Computed values

Crystal & Symmetry & Case & Theory & Remark & Result \\
\hline
reaction CHC* → CH* + C* on Co/Si-terminated CoSi(100) precovered with 12.8 Si per nm² & - & 1.17 nm² cell & optB88-vdW//rev-vdW-DF2 & the same calculation in rev-vdW-DF2 missed its lab check on clean surfaces' barriers; the surface itself rearranges; the barrier may be too high, as the path starts above the reactants' lowest state; the products may have a lower form, or attract & E_TS − E(separately adsorbed products) 0.78 eV \\
interstitial H near the interface of SiO2 on Si0.75Ge0.25(110) strained to Si & - & 0.6 Å into the Si0.75Ge0.25 from interface 2, bonded to 1 O at charge +1, bonded to 1 Si at charge -1 & HISS & one site in one model; its depth differs with its charge; the same calculation in HSE06 missed its lab check & effective electron correlation energy, U_eff, of the defect in charge state 0 -0.51 eV \\
freestanding 1T-PtSe2 monolayer with one Al adatom & - & - & dielectric-dependent range-separated hybrid r2SCAN & the same atoms are lower as another defect; such values missed their lab check & (+/2+) defect level above the top of the valence band -0.12 eV; (+/2+) defect level below the bottom of the conduction band 2.60 eV; (+2/+1) charge transition level relative to the vacuum level -6.57 eV \\
gas-phase reaction WF6 + cyclo[NHSiH2NHSiH2] → W(cyclo[NSiH2NHSiH2])F5 + HF & - & second reactant: a molecular model of a silazane ring of two Si; surface modeled: silicon nitride & transition-state theory with Eckart tunneling on r2SCAN-D4//ωB97X-D3(BJ) & not checked against measurements; a structure keeps a stray imaginary mode & log10 of the bimolecular rate constant in cm³/(molecule·s) at 100 °C (high-pressure limit) -25.8; log10 of the bimolecular rate constant in cm³/(molecule·s) at 200 °C (high-pressure limit) -23.5; log10 of the bimolecular rate constant in cm³/(molecule·s) at 300 °C (high-pressure limit) -21.9; log10 of the bimolecular rate constant in cm³/(molecule·s) at 400 °C (high-pressure limit) -20.8 \\
amorphous Si3N4 with 4.3 NH2 and 4.3 NH per 100 Å² of surface & - & reaction Ru(tmm)(CO)3 → Ru(tmm)(CO)2* + CO (Ru(tmm)(CO)3 = tricarbonyl(trimethylenemethane)ruthenium) at a full inhibitor layer of benzenethiol (bound by PhSH + NH2* → C6H5S* + NH3; 3.4 per nm²), less one molecule per cell,, 1.16 nm² cell & r2SCAN+rVV10 & not checked against measurements; its edge-sharing tetrahedra may be unusually reactive; one patch of a glass that a learned potential made; the slab has a lower form & energy of the adsorbed products relative to the separated reactants 1.00 eV; reaction energy including product desorption, relative to the separated reactants 1.17 eV \\
gas-phase reaction Zr(NMe2)3(Me-amd) → Zr(NMe2)3 + Me-amd & - & Me-amd: N,N'-dimethylacetamidinato & r2SCAN-D4//PBE0-D3(BJ) & not checked against measurements & bond-breaking enthalpy at 298 K 414.4 kJ/mol \\
the gas-phase dissociative ionization e⁻ + HfF2(OH)2 → HfF2(OH) + OH⁺ + 2 e⁻ & - & - & r2SCAN-D4//ωB97X-D3(BJ) & not checked against measurements & thermodynamic energy threshold E_thr at 0 K 18.60 eV \\
N at the coincidence interface of Ir(111) with N-terminated TiN(111) & - & one solute atom per 1.02 nm², matched at 16:13 surface cells, rotated by 13.9°, TiN strained by 0.8% and 0.8% & DFT (r2SCAN) & this method missed its lab check; an idealized interface, with no sites tried inside the TiN & change in Griffith work of interfacial separation per solute atom (Rice-Wang, negative if embrittling), solute on the iridium fracture surface -2.24 eV; change in the Griffith work of interfacial separation due to the solute (solute on the Ir fracture surface) -0.35 J/m2 \\
reaction Ru(C2H5)Cp(CO)2* + O* → Ru(CH3CH)Cp(CO)2* + OH* on Ru(0001) precovered with 7.5 O per nm² & - & 1.59 nm² cell & rev-vdW-DF2 & this method missed its lab check on clean surfaces' barriers; an adsorbed state may be short-lived & E_act vs. separately adsorbed reactants 1.13 eV \\
gas-phase dissociative ionization e⁻ + BMe2I → BMe2 + I⁺ + 2 e⁻ & - & - & r2SCAN-D4//ωB97X-D3(BJ) & not checked against measurements & thermodynamic energy threshold E_thr at 0 K 13.97 eV \\
m-HfO2 & - & Ru_i defect & hybrid DFT (HSE06) & - & nearest-neighbour Ru–O distance, charge state +4 1.89 Å; nearest-neighbour Ru–O distance, charge state +3 1.97 Å; nearest-neighbour Ru–O distance, charge state +2 2.03 Å; nearest-neighbour Ru–O distance, charge state +1 2.06 Å; nearest-neighbour Ru–O distance, charge state 0 2.08 Å; nearest-neighbour Ru–O distance, charge state -2 2.02 Å \\
amorphous In-Ga-Zn oxide (In:Ga:Zn = 2:1:1) & - & O atom (bonded to 2 In and 1 Ga; 2.84 Å from the defect) at an O vacancy holding one H (charge -1; as H on metal; the missing O was bonded to 2 In and 1 Ga; nearest metals Ga at 1.5 Å, In at 1.7 Å, In at 2.3 Å, Ga at 3.8 Å and In at 3.9 Å) & HSE06 on r2SCAN geometries & such values missed their lab check; a learned potential made the glass; metals trap two of the electrons, and in HSE06 such forms are almost never as stable as charge +1 & C_Q (e²qQ/h) of ¹⁷O 5.84 MHz \\
F adsorbed on clean Mo(100), coverage 1.3 nm⁻² & - & reaction F(g) → F(surface), 0.79 nm² cell & r2SCAN+rVV10 & this method missed its lab check; a rebuilt layer, which a real surface needn't reach; r2SCAN+rVV10's magnetism here may be an artefact & mean energy of reaction for building up this coverage from zero -5.47 eV \\
Hf0.5Zr0.5O2 with the monoclinic P21/c structure, Sr acceptors on 3.12% of the cation sublattice, O-site vacancies (1.56%) providing charge compensation & - & clamped to the polar phase's (001) plane at -1% biaxial strain, in its own lowest orientation, one quasi-random Zr16Hf15SrO63 cell & HSE06 on r2SCAN+rVV10 geometries & not checked against measurements & calculated E_gap (counting any defect levels) 5.38 eV \\
clean (111) facet of Cu2O & - & ordered monolayer of the phosphonic acid C11H23O3P (R-PO(OH)2 → RPO3H* + H*, R = undec-10-enyl, H* on a surface anion), 3.23 molecules per nm², 1 per cell & rev-vdW-DF2 & this kind of calculation missed its lab check; such changes were mostly too negative; a non-stoichiometric surface may be more stable; includes a rearrangement of the surface & change in work function after coating, taken as the vacuum-level step with band bending neglected -0.69 eV \\
alpha-quartz SiO2 & P3221 & Os on Si's site, net spin 3 μB at charge -1 and 2 μB at charge -2, in a metastable form at charge -2 & DFT (r2SCAN) & this method missed its lab check & (2−/−) defect level above the top of the valence band 6.50 eV; (2−/−) defect level below the bottom of the conduction band 0.11 eV \\
clean TiN(100) versus NH2/NH-terminated amorphous Si3N4 (4.3 and 4.3 nm⁻², respectively) & - & initial uptake of tricarbonyl(2,3-dimethylbutadiene)ruthenium after the inhibitor butanethiol (100 Pa; a full layer wherever it stays), precursor at 10 Pa & transition-state theory on r2SCAN+rVV10 (no better than guessing on published processes) & this method missed its lab check on sticking probabilities; first steps on ideal surfaces, not a film's selectivity; one patch of a glass that a learned potential made; the slab has a lower form; this approach missed its lab check on selectivity; uptake on TiN(100) may be too low & log10(rate on TiN(100) / rate on Si3N4) at 150 °C -46.4; log10(rate on TiN(100) / rate on Si3N4) at 250 °C -38.1; log10(rate on TiN(100) / rate on Si3N4) at 350 °C -32.5 \\
Si2H6* on Si-terminated C54-TiSi2(111) precovered with 8.8 Si*/nm² & - & 1.36 nm² cell & RPBE//rev-vdW-DF2 & the same calculation in rev-vdW-DF2 missed its lab check on clean surfaces; an adsorbed state may be short-lived; it binds differently on the clean surface & adsorption energy difference from the bare surface (positive if weaker) 0.00 eV \\
a-InGaZnO (In:Ga:Zn = 1:1:4) & - & O atom (bonded to 2 Ga and 1 Zn; 2.85 Å from the defect) at interstitial H (charge -1; as a hydroxyl; nearest metals Zn at 2.4 Å, Zn at 2.6 Å, Zn at 2.6 Å, Ga at 2.7 Å and In at 2.7 Å) & HSE06 on r2SCAN geometries & such values missed their lab check; a learned potential made the glass; the structure isn't a minimum in HSE06; it may ionize in a larger cell; metals trap two of the electrons, and in HSE06 such forms are almost never as stable as charge +1 & C_Q (e²qQ/h) of ¹⁷O 4.58 MHz \\
amorphous InGaZnO4 (cooled at 3 K/ps) & - & O atom (bonded to 1 In and 2 Ga; to 1 In and 3 Ga without the defect; 3.46 Å from the defect) at an O vacancy (charge 0; the missing O was bonded to 3 In and 1 Zn; nearest metals In at 1.4 Å, In at 2.0 Å, In at 2.7 Å, Zn at 2.7 Å and Ga at 3.1 Å) & HSE06 on r2SCAN geometries & such values missed their lab check; a learned potential made the glass; it may ionize in a larger cell & C_Q (e²qQ/h) of ¹⁷O 5.18 MHz \\
bare (100) face of TiN & - & reaction Hf(NMe2)4 → C8H23HfN4* + H* (by C-H scission, on the surface's metal atoms; Hf(NMe2)4 = tetrakis(dimethylamido)hafnium) at a full inhibitor layer of aniline (bound by aniline → C6H6N* + ½ H2; 4.5 per nm²), 1.78 nm² cell, gas at 10 Pa & transition-state theory on r2SCAN+rVV10 & not checked against measurements; from a constrained structure, not a true saddle; its electronic state is in doubt; the final products' energy is unknown; with estimated vibrations & base-10 logarithm of the per-site net rate in s⁻¹ at 150 °C, assuming no competing reactions -40.0; base-10 logarithm of the per-site net rate in s⁻¹ at 250 °C, assuming no competing reactions -33.8; base-10 logarithm of the per-site net rate in s⁻¹ at 350 °C, assuming no competing reactions -29.5 \\
gas-phase dissociative electron attachment e⁻ + MoMeCl3 → MoCl3 + CH3⁻ & - & - & PBE0-D3(BJ)//ωB97X-D3(BJ) & not checked against measurements & thermodynamic energy threshold E_thr at 0 K 2.34 eV \\
V_O in amorphous In-Zn-O (In:Zn = 1:2 at. ratio) & - & 156-atom sample no. 3 & DD-PBE0 & a learned potential made the glass; not checked against measurements & percolation barrier for migration, referenced to the deepest site, charge +2 1.37 eV \\
bixbyite In2O3 & Ia-3, no. 206 & Pd_i defect & DD-RSH-CAM & a further charge may be stable; a lower state may be missing; this method missed its lab check & q_max (stable charge states) 4 e; lowest stable charge state 0.00 e \\